Calculated properties

We ran r2SCAN+rVV10 on SnSb2Te4 on GaSe and found that its interlayer binding energy is 13.2 meV/Å^2, its separation between the two sheets is 3.56 Å and its interface dipole is 0.0131 eV.
We ran r2SCAN+rVV10 on fluorite-type PtIn₂ (111)/bcc tungsten (111) and found that its work of interfacial separation is 4.16 J/m2, its minimum interfacial distance is 2.78 Å and its ΔΦ (PtIn₂ relative to W) is 0.0311 eV.
When cuprite cuprous oxide (111) on a cubic magnesium aluminate (111) substrate, lattice match 2 is calculated with r2SCAN+rVV10 with HSE06 band edges, the ΔEv (Cu₂O relative to MgAl₂O₄) is 2.22 eV and the ΔEc (Cu₂O relative to MgAl₂O₄) is -3.10 eV.
When cubic rubidium hexachlorotellurate (110) on a tetragonal copper gallium sulfide (110) substrate is calculated with r2SCAN+rVV10 with HSE06 band edges, the ΔEv (Rb₂TeCl₆ relative to CuGaS₂) is -1.98 eV and the ΔEc (Rb₂TeCl₆ relative to CuGaS₂) is -1.08 eV.
When cubic ScPt₃ (111)/α-AlAsO₄ (0001) is calculated with r2SCAN+rVV10, the minimum interfacial distance is 1.99 Å and the interface dipole is 0.0908 eV.
When fcc gold (111)/brownmillerite-type dicalcium aluminate (010) is calculated with r2SCAN+rVV10 (remark: this method failed a lab check: work of separation), the work of interfacial separation is 1.02 J/m2.
We ran r2SCAN+rVV10 on Pm-3m YPt3(110) on P-4m2 Ga2AsP(100) [zincblende (110)] and found that its minimum interfacial distance is 2.22 Å and its interface dipole is 0.512 eV.
We ran r2SCAN+rVV10 on monoclinic tantalum diarsenide (100)/hexagonal molybdenum disulfide (0001) and found that its minimum interfacial distance is 2.78 Å and its interface dipole is 0.310 eV.
We ran r2SCAN+rVV10 on platinum disulfide monolayer supported on nickel disilicide (110) and found that its ideal work of separation (unrelaxed) is 0.513 J/m2, its sheet-to-surface distance is 2.60 Å, its WF of the contact is 4.82 eV and its vacuum level (VL) shift due to the added sheet is 0.343 eV.
When the (001) surface plane of Ba₂CuO₃ in Immm, No. 71 is calculated with r2SCAN meta-GGA, the surface energy is 0.46 J/m2.
When Fm-3m Al(110) on Fm-3m K2SiF6(110), fit 2 is calculated with r2SCAN+rVV10, the minimum interfacial distance is 2.17 Å and the interface dipole is 1.31 eV.
We ran r2SCAN+rVV10 on monoclinic CuAl (001)/trigonal GST (0001) (remark: this method failed a lab check: work of separation) and found that its work of interfacial separation is 0.899 J/m2.
When Fm-3m InTe(100) on P21/c Ba2TiO4(001), fit 2 is calculated with r2SCAN+rVV10, the minimum interfacial distance is 2.09 Å and the interface dipole is 1.70 eV.
When amorphous Ti0.8Mg0.2O1.8 on GaN is calculated with dielectric-dependent PBE0 (remark: a learned potential made the glass), the calculated insulator bandgap Eg is 4.95 eV.
When tetragonal germanium dioxide (100)/hexagonal cadmium selenide (101̄0) is calculated with r2SCAN+rVV10, the work of interfacial separation is 0.325 J/m2, the minimum interfacial distance is 3.04 Å and the interface dipole is 0.500 eV.
When R3m GeTe(11-20) on Pa-3 PtAs2(110) is calculated with r2SCAN+rVV10, the work of interfacial separation is 1.53 J/m2, the minimum interfacial distance is 2.49 Å and the interface dipole is 0.0142 eV.
When ScTi4N5 in Immm is calculated with r2SCAN meta-GGA, the rigidity modulus is 195 GPa and the elastic modulus (E) is 473 GPa.
When cubic zirconium dodecaboride (100)/monoclinic yttrium tantalate (001) is calculated with r2SCAN+rVV10, the minimum interfacial distance is 1.46 Å and the interface dipole is 0.926 eV.
We ran r2SCAN meta-GGA on InGaTe₃ in Cc, No. 9 and found that its ΔEf is -0.43 eV atom⁻¹.
When Fd-3m ZrMo2(111) on Im-3m W(111), fit 4 is calculated with r2SCAN+rVV10, the work of interfacial separation is 5.29 J/m2, the minimum interfacial distance is 2.45 Å and the ΔΦ (ZrMo₂ relative to W) is 0.639 eV.
We ran r2SCAN+rVV10 on a ruthenium (0001)/calcium carbonate (101̄4) stack and found that its separation between the metal and substrate slabs is 2.23 Å.
When cubic gallium phosphide (110) on a fergusonite praseodymium niobate (010) substrate is calculated with r2SCAN+rVV10 with HSE06 band edges (remark: 4f levels left out), the ΔEv (GaP relative to PrNbO₄) is 3.24 eV and the ΔEc (GaP relative to PrNbO₄) is 0.215 eV.
We ran r2SCAN+rVV10 with HSE06 band edges on orthorhombic AlGaN₂ (010) [wurtzite (10-10)] on a monoclinic bismuth vanadate (110) substrate and found that its ΔEv (AlGaN₂ relative to BiVO₄) is 0.236 eV and its ΔEc (AlGaN₂ relative to BiVO₄) is 1.49 eV.
When the Er₃Si₅/gallium arsenide (110) contact is calculated with r2SCAN meta-GGA, the areal energy density of the interface is 0.0377 J/m2.